Simulation summary

Calculations on K4Ag2AsP (space group Amm2) with r2SCAN+rVV10 shifted to the HSE06 gap yield a calculated absorption onset relative to the band gap of 0.39 eV, a photon energy hν at the 10 per micron onset of direct absorption of 2.43 eV, a 589 nm absorption coefficient due to k-conserving transitions of 0.41 per μm and an ideal solar conversion efficiency of a 0.5 micron thick PV cell without phonon-assisted absorption of 16.5 %. With r2SCAN, we obtain for Pt2AuSn4 (space group R-3m) an E_f of -0.41 eV per atom. Calculations on KMnTiS3 (space group P-1) with r2SCAN yield a conduction-band density-of-states effective mass of 3.0 m₀, an effective DOS Nc (T = 300 K) of 1.3e+20 per cm³, a separation between the lowest conduction band and the next one of the same spin of 0.12 eV, an energy offset to the CBM of the other spin channel of 0.01 eV, a hole mass of 6.9 m₀ and a DOS effective mass m*_DOS (holes) of 6.5 m₀. With r2SCAN, we obtain for MgHfSn2 (space group R-3m) a ħω_p (intraband, unscreened) of 5.90 eV, a minimum unscreened plasma energy over polarizations of 2.46 eV, a lowest plasmon excitation energy of 14.70 eV, a solar energy absorption of an opaque layer of 38 %, a luminous transmittance of a 10 nm thick film of 12 % and a hyperbolic window width of 0.46 eV. With r2SCAN, we obtain for MgMnZn6 (space group Pmm2) an E_f of -0.06 eV per atom. With r2SCAN, we obtain for Gd2WO6 (space group P2/c) a volume dependence of the magnetic moment, ∂ln m/∂ln V of 0.02 and a bulk modulus (K) of 156 GPa. Calculations on Y3AgGa (space group Cmcm) with r2SCAN yield a ρλ along the worst axis of 66.4 ×10⁻¹⁶ Ω m². With r2SCAN, we obtain for MgPt2Al5 (space group Immm) an E_f of -0.67 eV per atom. Calculations on BaMg11Ag (space group C2/m) with r2SCAN yield a cell volume per atom of 24.5 A^3/atom. Calculations on RbSe2IO8 (space group C2/m) with r2SCAN yield an electron occupation of the 4p subshell per rubidium atom of 6.0, a DOS-weighted average of E − E_VBM over occupied Rb 4p states of -8.11 eV, an electron occupation of the 4p subshell per selenium atom of 1.4, a DOS-weighted average of E − E_VBM over occupied Se 4p states of -5.59 eV, an electron occupation of the 5p subshell per iodine atom of 3.3 and a DOS-weighted average of E − E_VBM over occupied I 5p states of -3.04 eV. With r2SCAN+SOC, we obtain for Fe6Al2B (space group Fm-3m) a Fe orbital moment for magnetization along the a axis of 0.052 μ_B. With r2SCAN+U, we obtain for LaCrO4 (space group I4_1/amd) a B/G ratio of 3.30, a longitudinal sound velocity of 5.83 km/s, a transverse sound velocity of 2.71 km/s, an average elastic wave velocity vm of 3.05 km/s, a Debye temperature θD of 368 K and a minimum lattice contribution to the thermal conductivity of 1.0 W m-1 K-1. Calculations on LiHP2O6 (space group C2/c) with r2SCAN yield an electron occupation of the 1s subshell per hydrogen atom of 0.4, a DOS-weighted average of E − E_VBM over occupied H 1s states of -7.80 eV, an electron occupation of the 3p subshell per phosphorus atom of 1.2, a DOS-weighted average of E − E_VBM over occupied P 3p states of -5.65 eV, an electron occupation of the 2p subshell per oxygen atom of 5.0 and a DOS-weighted average of E − E_VBM over occupied O 2p states of -2.86 eV. Calculations on La2Sc2Si2O (space group I4/mmm) with r2SCAN yield a principal EFG component Vzz at the La site of 4.81 ×10²¹ V/m², an asymmetry parameter of the electric field gradient at La of 0.00, an abs(CQ) for La of 24.0 MHz, a max. NQR freq. (La) of 5.14 MHz, a principal EFG component Vzz at the Sc site of -2.37 ×10²¹ V/m² and an asymmetry parameter of the electric field gradient at Sc of 0.09. With r2SCAN+rVV10, we obtain for Sr6Si2NF (space group Fm-3m) an electron occupation of the 3p subshell per silicon atom of 4.3, a DOS-weighted average of E − E_VBM over occupied Si 3p states of -1.24 eV, an electron occupation of the 2p subshell per nitrogen atom of 4.9, a DOS-weighted average of E − E_VBM over occupied N 2p states of -2.60 eV, an electron occupation of the 2p subshell per fluorine atom of 5.7 and a DOS-weighted average of E − E_VBM over occupied F 2p states of -8.53 eV. With r2SCAN, we obtain for Rh6Sn3B2Bi2 (space group P-62m) a N(EF) with SOC of 0.38 per eV per atom. With r2SCAN, we obtain for Sc2Ir3Ga (space group P-3m1) an interband part of Im ε(ω) at a photon energy of 0.5 eV of 74, an interband part of Im ε(ω) at a photon energy of 0.75 eV of 60, an interband part of Im ε(ω) at a photon energy of 1 eV of 55, an interband part of Im ε(ω) at a photon energy of 1.25 eV of 48, an interband part of Im ε(ω) at a photon energy of 1.5 eV of 37 and an interband part of Im ε(ω) at a photon energy of 2 eV of 18. With r2SCAN, we obtain for TlSbF6 (space group R-3m) a ⟨q_Bader⟩(Tl) of 0.96 e, a ⟨q_Bader⟩(Sb) of 3.39 e and a ⟨q_Bader⟩(F) of -0.73 e. Calculations on K2EuF6 (space group Immm) with r2SCAN yield a NN Eu–F separation of 2.18 angstrom and a NN K–F separation of 2.66 angstrom. With r2SCAN+rVV10, we obtain for Ag2AlGeSe4 (space group I-4) a ⟨q_Bader⟩(Ag) of 0.34 e, a ⟨q_Bader⟩(Al) of 2.21 e, a ⟨q_Bader⟩(Ge) of 0.83 e and a ⟨q_Bader⟩(Se) of -0.93 e. With r2SCAN+U+rVV10, we obtain for Li2TlMnCl6 (space group P-1) a mean Bader atomic volume of lithium of 3.5 Å3, a mean Bader atomic volume of thallium of 32.9 Å3, a mean Bader atomic volume of manganese of 9.5 Å3 and a mean Bader atomic volume of chlorine of 30.0 Å3. Calculations on Rb6Si10O23 (space group P-62m) with r2SCAN yield an E_f of -2.81 eV per atom. Calculations on ZnNi2O4 (space group Cm) with HSE06 yield a calculated minimum vertical gap between the valence and conduction bands of 1.40 eV. With r2SCAN, we obtain for Nb5Ru10ZnB4 (space group P4/m) a small-sphere absorption in water over the 400–700 nm range of 6.7 μm²/μm³ and a small-sphere absorption in water over the 700–1350 nm range of 2.3 μm²/μm³.